Ba2GaTe4 [P21/m]; r²SCAN+rVV10; C46 -0.3 GPa
CaMnSiO4 [Pnma]; r²SCAN+U; C11 142 GPa; C12 81.1 GPa; C13 71.4 GPa; C22 177 GPa; C23 85.7 GPa; C33 207 GPa
marsturite (NaCaMn3Si5O15H); r²SCAN+U; C11 179 GPa; C12 67.1 GPa; C13 51.2 GPa; C22 184 GPa; C23 68.9 GPa; C33 216 GPa
Ba2AgAu3 [Fmmm]; r²SCAN; C11 49.7 GPa; C12 30.5 GPa; C13 30.5 GPa; C22 88.7 GPa; C23 58.0 GPa; C33 89.0 GPa
triclinic NbAsO4 [P-1]; r²SCAN+rVV10; C24 -0.2 GPa; C25 -9.2 GPa; C26 21.2 GPa; C34 -4.2 GPa; C35 4.3 GPa; C36 0.2 GPa
monoclinic MgNa2SiO4 [Pc]; r²SCAN; C46 0.1 GPa
CaNiO3 [P63mc]; r²SCAN+U (remark: elastically unstable); C11 163 GPa; C12 44.5 GPa; C13 25.7 GPa; C33 278 GPa; C44 -9.2 GPa
NaYCoWO6 [P21]; r²SCAN+U; C11 228 GPa; C12 104 GPa; C13 97.9 GPa; C22 239 GPa; C23 104 GPa; C33 223 GPa
orthorhombic ZrY2S5 [Pnma]; r²SCAN; C44 51.2 GPa; C55 51.6 GPa; C66 48.2 GPa
tetragonal In5AgRh4 [P4/mmm]; r²SCAN; C11 202 GPa; C12 99.9 GPa; C13 125 GPa; C33 140 GPa; C44 50.7 GPa; C66 65.0 GPa
Y2CuGe2 [C2/m]; r²SCAN; C11 153 GPa; C12 64.9 GPa; C13 41.0 GPa; C22 171 GPa; C23 57.3 GPa; C33 179 GPa
hexagonal Sn3Pd2IrLa3 [P-62m]; r²SCAN; C11 146 GPa; C12 55.8 GPa; C13 74.9 GPa; C33 162 GPa; C44 47.6 GPa
orthorhombic InLa2Si [Amm2]; r²SCAN; C44 30.0 GPa; C55 28.8 GPa; C66 60.4 GPa
hexagonal Rh6SrSi4 [P-6m2]; r²SCAN; C11 312 GPa; C12 121 GPa; C13 158 GPa; C33 295 GPa; C44 108 GPa
Ca2NiZn [P21/m]; r²SCAN; C46 0.5 GPa
Ce2Ta2O7Cl2 [C2/m]; r²SCAN+U; C11 176 GPa; C12 68.2 GPa; C13 109 GPa; C22 332 GPa; C23 88.4 GPa; C33 234 GPa